{"compound": "NiPdCaP2", "space_group": "I-4m2, No. 119", "system": "(100)-oriented surface, 4.0 Å thick film", "method": "r2SCAN", "mean nearest-neighbour distance [Å]": 2.364, "slab thickness between the outermost nuclei [Å]": 2.458, "minimum interatomic distance [Å]": 2.236}
{"compound": "FeMn5", "space_group": "Cmmm, No. 65", "system": "(010)-oriented surface, 10.6 Å thick film", "method": "PBEsol", "remark": "doubtful", "mean nearest-neighbour distance [Å]": 2.420, "slab thickness between the outermost nuclei [Å]": 8.693, "minimum interatomic distance [Å]": 2.394}
{"compound": "Zr3Ba2O8", "space_group": "C2/m, No. 12", "system": "(110)-oriented surface, 17.2 Å thick film", "method": "HSE06", "mean nearest-neighbour distance [Å]": 2.119, "slab thickness between the outermost nuclei [Å]": 15.46, "minimum interatomic distance [Å]": 1.878}
{"compound": "Zr2Ni4ZnAl", "space_group": "P-3m1", "system": "(11-20) surface, 10.1 Å film", "method": "r2SCAN", "mean nearest-neighbour distance [Å]": 2.468, "slab thickness between the outermost nuclei [Å]": 8.210, "minimum interatomic distance [Å]": 2.402}
{"compound": "MoSrF6", "space_group": "I4/m, No. 87", "system": "(110)-oriented surface, 13.0 Å thick film", "method": "PBEsol", "mean nearest-neighbour distance [Å]": 1.995, "slab thickness between the outermost nuclei [Å]": 12.55, "minimum interatomic distance [Å]": 1.858}
{"compound": "NbRb2O3F", "space_group": "I4mm, No. 107", "system": "(100)-oriented surface, 8.0 Å thick film", "method": "HSE06", "mean nearest-neighbour distance [Å]": 2.197, "slab thickness between the outermost nuclei [Å]": 6.503, "minimum interatomic distance [Å]": 1.774}
{"compound": "Cr2Ti2C3", "space_group": "R-3m, No. 166", "system": "(10-11)-oriented surface, 12.7 Å thick film", "method": "PBEsol", "mean nearest-neighbour distance [Å]": 1.958, "slab thickness between the outermost nuclei [Å]": 11.24, "minimum interatomic distance [Å]": 1.817}
{"compound": "Sn3Ag2Au3", "space_group": "P63/mcm, No. 193", "system": "(10-11)-oriented surface, 11.2 Å thick film", "method": "PBEsol", "mean nearest-neighbour distance [Å]": 2.761, "slab thickness between the outermost nuclei [Å]": 10.99, "minimum interatomic distance [Å]": 2.671}